DFT results

CrTe (space group R-3m), double counting: fixed, kelvin: 600
functional: r2SCAN+DMFT at 600 K with a fixed double counting, paramagnetic
paramagnetic DMFT band gap: 0.0 eV
max. long-lived local moment m$_{z}$ (DMFT, PM phase): 4.10 Bohr magnetons
largest instantaneous local magnetic moment along one axis from DMFT: 4.21 Bohr magnetons
lab value: CrTe (B8_1 (NiAs type), P63/mmc): band gap 0 eV (metallic, no gap)

CuTbO$_{3}$ (space group Pnma, No. 62), double counting: following, kelvin: 600
functional: r2SCAN+DMFT at 600 K, paramagnetic
remark: 4f levels left out; 4f moments left out
paramagnetic DMFT band gap: 0.0 eV
DFT+DMFT mass enhancement factor: 1.28
Sommerfeld constant per formula unit calculated within DMFT: 2.9 mJ/(mol K²)
max. long-lived local moment m$_{z}$ (DMFT, PM phase): 0.11 Bohr magnetons
largest instantaneous local magnetic moment along one axis from DMFT: 0.92 Bohr magnetons

SnIr$_{3}$Fe$_{2}$ (space group Cmmm, No. 65), double counting: fixed, kelvin: 600
functional: r2SCAN+DMFT at 600 K with a fixed double counting, paramagnetic
paramagnetic DMFT band gap: 0.0 eV
largest instantaneous local magnetic moment along one axis from DMFT: 2.58 Bohr magnetons

cubic VSrO$_{3}$ (space group Pm$\bar{3}$m, No. 221), double counting: following, kelvin: 600
functional: r2SCAN+DMFT at 600 K, paramagnetic
paramagnetic DMFT band gap: 0.0 eV